First-principles data

intermetallic CaAuAl (P4/nmm), substitutional In impurity at the Al site, 1 of 8 replaced | r²SCAN | mean density of states in a window of roughly ±0.4 eV centred on EF 0.426 states/eV per atom
Pt2ZnSi2 (C2/m) | HISS | mean density of states in a window of roughly ±0.4 eV centred on EF 0.193 states/eV per atom
lead metastannate(11-20) (R-3), 5.5 Å thick film | r2SCAN+rVV10 | specific surface energy 0.93 J m⁻²
Ni₃Si₄ (nickel silicide) (R-3m), substitutional Al impurity at the Si site (6-fold site), 1 of 16 replaced | HSE | substitution energy E_sub -0.33 eV
Ga₄BP₄Sb(11-20) (R3m), 7.6 Å thick film | GAM | E_vac − E_CBM 4.21 eV
LaIr2Ga2 (P4/nmm) | MS-PBEl (remark: doubtful: it includes the strain energy of another functional's geometry) | formation energy -0.73 eV per atom
AgBi₂S₃Cl(010) (P2₁/m), 6.0 Å thick film | GGA-PBEsol | specific surface energy 0.53 J m⁻²
BeZnGe₂N₄ (Ama2) | SCAN (remark: doubtful: it includes the strain energy of another functional's geometry) | formation energy -0.43 eV per atom
Li3PS4 (Pmn21), Br substituting for S (site 2 of 3), 1 in 16 | GGA-PBEsol | substitution energy E_sub 0.41 eV
Sb2S2Te (R3m) | rVV10 | compression modulus 40 GPa
intermetallic Ni₃Al₂(100) (Fdd2), 6.3 Å thick film | r2SCAN+rVV10 (remark: doubtful: the cells may differ in a second way, such as a distortion that only some of them made, so their differences needn't come from the stated change) | specific surface energy 2.29 J m⁻²
Pt₄PdS₈ (platinum palladium sulfide) (R-3m), neutral interstitial Pd, calculated in a cell of 26 atoms | r²SCAN | mean density of states in a window of roughly ±0.4 eV centred on EF 0.329 states/eV per atom
intermetallic Co₃Cu₂Al₈(110) (Cmmm), 19.6 Å thick film | v2-sregTM | mean density of states in a window of roughly ±0.2 eV centred on EF 0.381 states/eV per atom
HfZrCN (P3m1) | r²SCAN | cell length a 3.215 angstrom | lattice parameter c 11.01 angstrom
TiVGe (I4/mmm), neutral Ti-on-Ge antisite, 30-atom cell | r²SCAN | mean density of states in a window of roughly ±0.4 eV centred on EF 0.647 states/eV per atom
Ba₂PN₃(110) (Cmcm), 10.9 Å thick film | vdW-DF-cx | E_vac − E_VBM 2.52 eV
intermetallic Ti₃PdNi₂ (P4/mmm) | PET-OMat-S (machine-learned potential) | mean atomic volume 14.3 A^3/atom
Nb2VO6 (C2/m) | SevenNet-l3i5 (machine-learned potential) | Debye temperature from elastic constants 451.2 K
TaRh (P4/mmm) | HISS+SOC | calculated band gap 0.00 eV; vs experimental value: TaRh (phase not stated): band gap 0 eV (a metal, no gap)
InAlTe3 (R3m), Co substituting for Al, 1 in 7 | HSE12 (remark: doubtful: the result may have an error that comes from the set-up or the analysis) | mean density of states in a window of roughly ±0.4 eV centred on EF 0.011 states/eV per atom
GdPd₂Si (gadolinium palladium silicide) (Pnma), (100)-oriented surface, 7.3 Å thick film | r²SCAN | mean density of states in a window of roughly ±0.2 eV centred on EF 0.557 states/eV per atom | spin polarization near the Fermi level 6.12 % | maximum site-projected spin moment 7.163 μB
NiAs-type titanium monosulfide, substitutional Fe impurity at the Ti site, 1 of 18 replaced | r2SCAN+rVV10 | spin polarization near the Fermi level -1.03 % | maximum site-projected spin moment 2.917 μB
intermetallic Ti₂Pt₃(010) (Cmcm), 9.5 Å thick film | HSE | calculated band gap 0.00 eV
Ti4MoAl3 (Cm), neutral Mo-on-Al antisite (next to 4 Al, 2 Mo and 6 Ti), 32-atom cell | r²SCAN | mean density of states in a window of roughly ±0.4 eV centred on EF 0.799 states/eV per atom